DFT results

Crystal, Symmetry, System, Theory, Remark, Calculated Eg [eV]
ordered Mg0.5Zn0.5Te, "P-4m2, No. 115", ε_biax = +1% in the (100) plane, DD-RSH-CAM, -, 2.65
F6 In1 La1, "Fm-3m, No. 225", -, r2SCAN+D4, -, 6.93
Al2 Cu5 Zn1, "Cmmm, No. 65", keeping the Ni5ZnAl2 lattice, HSE06 hybrid DFT, -, 0.00
CdSbBr, P21/m, on the lattice of CdSbI, HSE06+D3(BJ), -, 0.73
Mn1 Pd1 Ti1 Zr1, "P4mm, No. 99", -, HSE06 hybrid DFT, -, 0.00
ordered Cs0.75Rb0.25O, "C2, No. 5", -, DD-RSH-CAM, -, 5.43
Li1 Te2 V1, "P63/mmc, No. 194", keeping the LiNbTe2 lattice, HSE06 hybrid DFT, -, 0.42
Ge2 Mo3 Si4, "C222, No. 21", -, r2SCAN meta-GGA, doubtful: the gap is so narrow that the bands may be crossed or inverted, 0.07